First-principles data

Ag2In2Sn (P4/mbm), (100) surface, 12.3 Å film by DFT (PBEsol) (remark: doubtful) -> average DOS within approximately ±0.2 eV of the Fermi level 0.413 states/eV per atom